First-principles data

We ran PBE+D3 on CdZnS₂ (P4̄m2, tetragonal) (remark: without LO-TO splitting) and found that its ω_max(Γ) is 308 cm⁻¹.